Simulation summary

Task: estimate the DFT-r2SCAN result for orthorhombic PbCd$_4$Te$_5$ in Imm2.
Answer: enthalpy of formation -0.49 eV per atom

Q: What does vdW-DF-cx give for cubic Ta$_2$WTi in Fm-3m?
A: The enthalpy of formation is -0.03 eV per atom.

Task: estimate the SOGGA11 result for orthorhombic Ti$_3$Ir$_2$NiGa$_2$Al in Amm2.
Answer: enthalpy of formation -0.79 eV per atom

Task: estimate the r2SCAN+rVV10 result for orthorhombic Y$_2$CuGe in Amm2.
Answer: enthalpy of formation -0.68 eV per atom

Q: What does SOGGA give for rhombohedral In$_3$B$_2$NAs$_4$ in R3m?
A: The enthalpy of formation is 0.26 eV per atom.

Q: What does AM05 give for cubic SrCaAgSb in F-43m?
A: The enthalpy of formation is -0.65 eV per atom.

Q: What does r2SCAN+D3(BJ)-ATM give for orthorhombic LuAt$_3$ in Cmcm (remark: doubtful: it includes the strain energy of another functional's geometry)?
A: The enthalpy of formation is -1.50 eV per atom.

Task: estimate the PET-OMAD-S (machine-learned potential) result for Ti3Ru2Zn in P4/mmm.
Answer: enthalpy of formation -0.54 eV per atom

Q: What does r2SCAN+rVV10 give for wulfenite (PbMoO$_4$)?
A: The enthalpy of formation is -2.00 eV per atom.
As measured, it has a formation enthalpy of -1051.9 kJ/mol (wulfenite, 298.15 K).

Task: estimate the DFT-PBEsol result for trigonal Ba$_3$CaRu$_2$O$_9$ in P-3m1.
Answer: enthalpy of formation -2.18 eV per atom

Q: What does SG4 give for tetragonal Cs$_2$SeF$_2$Cl$_4$ in I4/mmm (remark: doubtful: it includes the strain energy of another functional's geometry)?
A: The enthalpy of formation is -1.52 eV per atom.

Q: What does DFT-PBEsol give for LaPdPt4 in Cmmm?
A: The enthalpy of formation is -0.69 eV per atom.

Q: What does DFT-HSE06 give for tetragonal ZnO in I4/m (remark: doubtful: it includes the strain energy of another functional's geometry)?
A: The enthalpy of formation is -1.46 eV per atom.
In the lab, ZnO (zincite, P63mc) shows a formation enthalpy of -348.3 kJ/mol (298 K).

Task: estimate the DFT-HSE06 result for tetragonal Ti$_2$InAl in P4/mmm (remark: doubtful: it includes the strain energy of another functional's geometry).
Answer: enthalpy of formation -0.34 eV per atom

Task: estimate the DFT-PBEsol result for hexagonal SiGe$_5$ in P6$_3$mc.
Answer: enthalpy of formation 0.02 eV per atom

Q: What does vdW-DF3-opt1 give for tetragonal Rb$_2$CdF$_4$ in I4/mmm (remark: doubtful: it includes the strain energy of another functional's geometry)?
A: The enthalpy of formation is -2.63 eV per atom.

Task: estimate the HSE06+D3(BJ) result for monoclinic V$_2$S$_5$ in P2$_1$/m.
Answer: enthalpy of formation -0.65 eV per atom

Q: What does rVV10 give for monoclinic Nb$_3$VS$_{10}$ in Pm?
A: The enthalpy of formation is -0.83 eV per atom.

Task: estimate the DFT (LDA) result for monoclinic PbCd$_2$SeS$_2$ in Cm (remark: doubtful: it includes the strain energy of another functional's geometry).
Answer: enthalpy of formation -0.48 eV per atom

Q: What does LAK give for TiTaInC in P63mc?
A: The enthalpy of formation is -0.62 eV per atom.

Q: What does DFT-r2SCAN give for tetragonal LaHf$_2$NbO$_8$ in I-4?
A: The enthalpy of formation is -3.50 eV per atom.

Q: What does PET-OMAD-S (machine-learned potential) give for cubic CaZnAl$_4$ in F-43m?
A: The enthalpy of formation is -0.03 eV per atom.

Task: estimate the MACE-MPA-0 (machine-learned potential) result for cubic Cs$_3$SO$_4$H in P-43m.
Answer: enthalpy of formation -1.59 eV per atom

Task: estimate the DFT-HSE06 result for orthorhombic Ti$_5$Cu in Cmmm.
Answer: enthalpy of formation 0.09 eV per atom